DFT results

* Nb2Mo5W5 (space group P2/m), 1 + 1 superlattice: GGA-PBEsol near-Fermi-level density of states (DOS, window half-width ≈ 0.4 eV) 0.493 states/eV per atom, G_H 131.3 GPa, isotropic Young's modulus in the Voigt–Reuss–Hill (VRH) scheme 341.0 GPa, ν_H 0.299, isotropic aggregate V_P 5.737 km/s, polycrystalline transverse sound velocity 3.073 km/s
* CoNiSi2 (space group Pmm2, #25), superlattice, 1/1 stacking: GGA-PBEsol magnetization M 0.07 μ_B/atom
* ZnSnO3, 2D sheet: BEEF-vdW calculated E_gap 0.00 eV
* MnMoCo2Ni4 (space group P4/mmm, #123), superlattice, 2/2 stacking: rSCAN magnetization M 0.81 μ_B/atom
* Nb2V2Pt (space group P2/c), 2 + 2 superlattice: GGA-PBEsol calculated E_gap 0.00 eV
* Ta4Nb2Mo3W3 (space group R-3m, #166), superlattice, 2/2 stacking: r2SCAN+SOC (remark: doubtful: it includes the strain energy of another functional's geometry) E_f 0.04 eV per atom
* purple plague (AuAl2) (space group Fm-3m, #225): GGA-PBEsol near-Fermi-level density of states (DOS, window half-width ≈ 0.4 eV) 0.299 states/eV per atom, G_H 41.93 GPa, isotropic Young's modulus in the Voigt–Reuss–Hill (VRH) scheme 112.2 GPa, elastic stiffness coefficient c11 154.6 GPa, elastic stiffness coefficient c12 95.72 GPa, elastic stiffness coefficient c44 53.13 GPa
* NbMoRu2Co2 (space group P-6m2, #187), superlattice, 1/1 stacking: r2SCAN meta-GGA E_f -0.06 eV per atom